Task: estimate the the study of adsorption in HSE06+D4 (starting from r²SCAN's structures) result for parkerite-type Bi2Pd3Se2(001) surface.
Answer: adsorption energy E_ads of OH calculated using HSE06 with the D4 dispersion correction 0.47 eV, HSE06-D4 Ead of O 1.96 eV and difference in adsorption energies (O minus OH) at the HSE06-D4 level 1.49 eV

Task: estimate the the study of adsorption in HSE06+D4 (starting from r²SCAN's structures) result for the (0001) surface of NiZrO3 in R-3.
Answer: adsorption energy E_ads of OH calculated using HSE06 with the D4 dispersion correction 1.758 eV

Task: estimate the the study of adsorption in HSE06+D4 (starting from r²SCAN's structures) result for the (0001) surface of ZnSn(BO3)2 in R-3 (remark: at this coverage).
Answer: adsorption energy E_ads of OH calculated using HSE06 with the D4 dispersion correction 2.25 eV

Task: estimate the the study of adsorption in HSE06+D4 (starting from r²SCAN's structures) result for Al3MoTm2(10-11) surface in #166.
Answer: adsorption energy E_ads of OH calculated using HSE06 with the D4 dispersion correction -1.95 eV, HSE06-D4 Ead of Cl -2.55 eV and difference in adsorption energies (Cl minus OH) at the HSE06-D4 level -0.60 eV